Calculations on Bi2CeCs2S6 [No. 12] with HSE06 yield a calculated least direct gap of 2.03 eV, a calculated band gap with spin-orbit coupling of 1.82 eV and a calculated least direct gap with spin-orbit coupling of 1.85 eV.

With HSE06, we obtain for Ag10Si3S11 [No. 2] a calculated least direct gap of 2.33 eV and a calculated band gap with spin-orbit coupling of 2.00 eV.

Calculations on PtAt2Br2 [No. 65] with HSE06 yield a calculated least direct gap of 0.89 eV, a calculated band gap with spin-orbit coupling of 0.15 eV and a calculated least direct gap with spin-orbit coupling of 0.53 eV.

Calculations on K2SH2Se [No. 6] with HSE06 yield a calculated least direct gap of 4.05 eV and a calculated band gap with spin-orbit coupling of 3.97 eV.

With HSE06, we obtain for NaSr2ReN4 [P21/m] a calculated least direct gap of 3.18 eV, a calculated band gap with spin-orbit coupling of 3.19 eV and a calculated least direct gap with spin-orbit coupling of 3.19 eV.

With r2SCAN+rVV10, we obtain for In2TlCsBr8 [No. 82] a calculated least direct gap of 3.52 eV and a calculated band gap with spin-orbit coupling of 3.28 eV.

With GW (G0W0@HSE06), we obtain for Zn2Sn2Sb3As [C2] a calculated least direct gap of 0.51 eV, a quasiparticle weight at valence top of 0.75 and a quasiparticle weight at conduction bottom of 0.76.

With HSE06, we obtain for Mn3K2F8 [No. 12] a calculated least direct gap of 4.56 eV.

Calculations on ZrSc2Cs2Te6 [No. 12] with HSE06 yield a calculated least direct gap of 1.53 eV, a calculated band gap with spin-orbit coupling of 0.69 eV and a calculated least direct gap with spin-orbit coupling of 1.19 eV.

With HSE06, we obtain for Cs3CeHo2Te6 [C2/m] (remark: 4f levels left out) a calculated least direct gap of 2.12 eV.

With HSE06, we obtain for AgRbS [No. 194] a calculated least direct gap of 1.43 eV and a calculated band gap with spin-orbit coupling of 1.37 eV.

With GW (G0W0@r2SCAN), we obtain for AlY3O6 [No. 36] a calculated least direct gap of 6.88 eV, a quasiparticle weight at valence top of 0.78, a quasiparticle weight at conduction bottom of 0.84, a calculated band gap with spin-orbit coupling of 6.74 eV and a calculated least direct gap with spin-orbit coupling of 6.88 eV.

Calculations on VSnF4 [No. 65] with HSE06 yield a calculated least direct gap of 2.20 eV and a calculated band gap with spin-orbit coupling of 2.02 eV.

Calculations on Tl4Mn3Cl10 [I4/mmm] with HSE06 yield a calculated least direct gap of 4.77 eV and a calculated band gap with spin-orbit coupling of 4.38 eV.

With HSE06, we obtain for Li4I2BrCl [No. 31] a calculated least direct gap of 5.48 eV, a calculated band gap with spin-orbit coupling of 5.26 eV and a calculated least direct gap with spin-orbit coupling of 5.26 eV.

Calculations on TiCaO3 [No. 167] with r2SCAN yield a calculated least direct gap of 2.78 eV. Experimentally, TiCaO3 (orthorhombic perovskite, Pnma) has a smallest direct gap of 3.5 eV (Gamma-Gamma, approximate).

With HSE06, we obtain for InAu2NiO6 [No. 15] a calculated least direct gap of 2.24 eV and a calculated band gap with spin-orbit coupling of 2.17 eV.

Calculations on Fe2LiF6 [No. 136] with HSE06 yield a calculated least direct gap of 0.90 eV.

Calculations on NaCs2SbCl6 double perovskite with HSE06 yield a calculated least direct gap of 4.08 eV, a calculated band gap with spin-orbit coupling of 3.79 eV and a calculated least direct gap with spin-orbit coupling of 3.99 eV.

Calculations on In2ScKBr6 [No. 148] with HSE06 yield a calculated least direct gap of 3.58 eV and a calculated band gap with spin-orbit coupling of 3.57 eV.

With HSE06, we obtain for MnGeF6 [No. 148] a calculated least direct gap of 5.21 eV.

Calculations on NbHTeS [R3m] with HSE06 yield a calculated least direct gap of 2.20 eV, a calculated band gap with spin-orbit coupling of 1.49 eV and a calculated least direct gap with spin-orbit coupling of 2.11 eV.

With HSE06, we obtain for CuCo2(PO4)2 [P-1] a calculated least direct gap of 3.47 eV.

Calculations on α-KNO3 with HSE06 yield a calculated least direct gap of 5.00 eV and a calculated band gap with spin-orbit coupling of 5.00 eV.